- Au2 Cu4 La3 (C2/m): r²SCAN worst-axis resistivity scaling figure of merit ρ0 × λ 18.9 ×10⁻¹⁶ Ω m²
- Cr3 Ga1 Rh4 (I4/mmm): r²SCAN worst-axis resistivity scaling figure of merit ρ0 × λ 19.8 ×10⁻¹⁶ Ω m²
- O11 Sr4 Ti4 (Amm2): r2SCAN+U worst-axis resistivity scaling figure of merit ρ0 × λ 56.8 ×10⁻¹⁶ Ω m², charge-current spin polarization Pj 100 %
- Fe1 Sc2 (C2/m): r²SCAN worst-axis resistivity scaling figure of merit ρ0 × λ 42.5 ×10⁻¹⁶ Ω m²
- Ag2 Ba1 In5 (Immm): r²SCAN worst-axis resistivity scaling figure of merit ρ0 × λ 23.1 ×10⁻¹⁶ Ω m²
- Np1 Te2 (P4/nmm): r2SCAN+rVV10 worst-axis resistivity scaling figure of merit ρ0 × λ 520 ×10⁻¹⁶ Ω m², charge-current spin polarization Pj -22 %
- K2Mg5Sn3 (I4/mmm): r²SCAN worst-axis resistivity scaling figure of merit ρ0 × λ 592 ×10⁻¹⁶ Ω m²
- Cu2 Ge4 Nb1 V1 (P4mm): r²SCAN worst-axis resistivity scaling figure of merit ρ0 × λ 80.8 ×10⁻¹⁶ Ω m²